{"compound": "zinc-blende SiC", "system": "Gd-for-C substitution", "method": "r²SCAN", "nearest-neighbour Gd–Si distance, charge state +4 [Å]": 2.50, "Gd displacement from the ideal lattice site, charge state +4 [Å]": 0.98, "nearest-neighbour Gd–Si distance, charge state +3 [Å]": 2.48, "Gd displacement from the ideal lattice site, charge state +3 [Å]": 0.98, "nearest-neighbour Gd–Si distance, charge state +2 [Å]": 2.48, "Gd displacement from the ideal lattice site, charge state +2 [Å]": 0.93}